Σ5 (310)[001] symmetric tilt grain boundary of Cu3Au-type Al$_3$Sc with substitutional W on Sc sites, 0.95 solute atoms/nm²
functional: r2SCAN + Landauer transport
remark: this method missed its lab check on pure metals' clean boundaries; may not be converged
excess specific resistance relative to the clean boundary: 0.090 fΩ m²
specific resistance: 1.88 fΩ m²
mean electron reflectance: 52.1 %
Landauer conductance per unit cross-sectional area: 0.2771 ×10¹⁵ S/m²

H in fcc Ir (at the Σ3 (111)[1-10] coherent twin STGB), interstitially segregated, 5.21 solute atoms per square nanometre
functional: PBEsol with spin–orbit coupling + Landauer transport
remark: the same calculation in r2SCAN missed its lab check on pure metals' clean boundaries; the solute hardly binds there; the solute's site lies off the boundary plane; may not be converged
excess specific resistance relative to the clean boundary: 0.025 fΩ m²
specific resistance: 0.162 fΩ m²
mean electron reflectance: 22.8 %
Landauer conductance per unit cross-sectional area: 1.402 ×10¹⁵ S/m²

Mg at the (11-21)[1-100] symmetric tilt grain boundary in hcp Ru, Ru-site substitution, solute areal density 2.39 nm⁻²
functional: PBEsol + Landauer transport
remark: the same calculation in r2SCAN missed its lab check on pure metals' clean boundaries; may not be converged
excess specific resistance relative to the clean boundary: 0.185 fΩ m²
specific resistance: 0.583 fΩ m²
mean electron reflectance: 47.6 %
Landauer conductance per unit cross-sectional area: 0.8171 ×10¹⁵ S/m²

Sc at the coherent Σ3 (112)[1-10] twin STGB of Mo (bcc), Mo-site substitution, solute areal density 8.22 nm⁻²
functional: r2SCAN + Landauer transport
remark: this method missed its lab check on pure metals' clean boundaries; the solute hardly binds there; the solute's site lies off the boundary plane; the solute changed the boundary's structure; may not be converged
excess specific resistance relative to the clean boundary: 0.425 fΩ m²
specific resistance: 1.09 fΩ m²
mean electron reflectance: 56.5 %
Landauer conductance per unit cross-sectional area: 0.5211 ×10¹⁵ S/m²

Mg at the Σ3 (111)[1-10] symmetric tilt grain boundary in bcc W, W-site substitution, solute areal density 1.44 nm⁻²
functional: PBEsol + Landauer transport
remark: the same calculation in r2SCAN missed its lab check on pure metals' clean boundaries; may not be converged
excess specific resistance relative to the clean boundary: -0.070 fΩ m²
specific resistance: 1.34 fΩ m²
mean electron reflectance: 55.5 %
Landauer conductance per unit cross-sectional area: 0.4136 ×10¹⁵ S/m²

Sn substituting for Si at the (011) twin boundary in MnP-type NiSi, 1.51 solute atoms per nm²
functional: PBEsol + Landauer transport
remark: the same calculation in r2SCAN missed its lab check on pure metals' clean boundaries; may not be converged
excess specific resistance relative to the clean boundary: 0.080 fΩ m²
specific resistance: 1.86 fΩ m²
mean electron reflectance: 51.5 %
Landauer conductance per unit cross-sectional area: 0.2765 ×10¹⁵ S/m²

symmetric Σ5 [001] tilt grain boundary on the (210) plane of CsCl-type NiAl containing Co in place of Al, 5.45 solute atoms/nm²
functional: PBEsol + Landauer transport
remark: the same calculation in r2SCAN missed its lab check on pure metals' clean boundaries; what a magnetic solute adds depends strongly on the functional; may not be converged
excess specific resistance relative to the clean boundary: 0.418 fΩ m²
specific resistance: 1.20 fΩ m²
mean electron reflectance: 55.1 %
Landauer conductance per unit cross-sectional area: 0.4590 ×10¹⁵ S/m²

Ag solute at the fcc Rh Σ5 (001) twist boundary, Rh-site substitution, solute areal density 2.77 nm⁻²
functional: r2SCAN + Landauer transport
remark: this method missed its lab check on pure metals' clean boundaries; may not be converged
excess specific resistance relative to the clean boundary: 0.092 fΩ m²
specific resistance: 0.491 fΩ m²
mean electron reflectance: 53.9 %
Landauer conductance per unit cross-sectional area: 1.098 ×10¹⁵ S/m²

Zn substituting for Al at the Σ5 (310)[001] symmetric tilt grain boundary in θ-CuAl2, 1.1 solute atoms/nm²
functional: r2SCAN + Landauer transport
remark: this method missed its lab check on pure metals' clean boundaries; may include another fault beside the boundary; may not be converged
excess specific resistance relative to the clean boundary: 0.011 fΩ m²
specific resistance: 0.513 fΩ m²
mean electron reflectance: 32.2 %
Landauer conductance per unit cross-sectional area: 0.6275 ×10¹⁵ S/m²

Mo at the grain boundary of a Σ3 (112)[1-10] symmetric tilt bicrystal of fcc Cu, Cu-site substitution, solute areal density 3.19 nm⁻²
functional: r2SCAN + Landauer transport
remark: this method missed its lab check on pure metals' clean boundaries; what a magnetic solute adds depends strongly on the functional; the functionals differ on the solute's moment; may not be converged
excess specific resistance relative to the clean boundary: 0.949 fΩ m²
specific resistance: 1.05 fΩ m²
mean electron reflectance: 54.3 %
Landauer conductance per unit cross-sectional area: 0.5151 ×10¹⁵ S/m²

Mg at the Σ5 [001] symmetric tilt grain boundary with (210) boundary plane in fcc Al, Al-site substitution, solute areal density 5.61 nm⁻²
functional: r2SCAN + Landauer transport
remark: this method missed its lab check on pure metals' clean boundaries; may not be converged
excess specific resistance relative to the clean boundary: 0.263 fΩ m²
specific resistance: 0.699 fΩ m²
mean electron reflectance: 49.7 %
Landauer conductance per unit cross-sectional area: 0.7103 ×10¹⁵ S/m²

Sn_Ru substitution at the Σ3 (111)[1-10] STGB in CsCl-type RuAl, 6.49 solute atoms/nm²
functional: PBEsol + Landauer transport
remark: the same calculation in r2SCAN missed its lab check on pure metals' clean boundaries; the solute hardly binds there; the solute's site lies off the boundary plane; the solute changed the boundary's structure; may not be converged
excess specific resistance relative to the clean boundary: 0.69 fΩ m²
specific resistance: 2.19 fΩ m²
mean electron reflectance: 75.2 %
Landauer conductance per unit cross-sectional area: 0.3432 ×10¹⁵ S/m²

Zn substituting for Si at the (131) twin boundary in C54 TiSi$_2$, solute loading 1.37 atoms nm⁻², a the shortest axis, c the longest
functional: PBEsol + Landauer transport
remark: the same calculation in r2SCAN missed its lab check on pure metals' clean boundaries; may not be converged
excess specific resistance relative to the clean boundary: -0.1 fΩ m²
specific resistance: 1.82 fΩ m²
mean electron reflectance: 53.1 %
Landauer conductance per unit cross-sectional area: 0.2917 ×10¹⁵ S/m²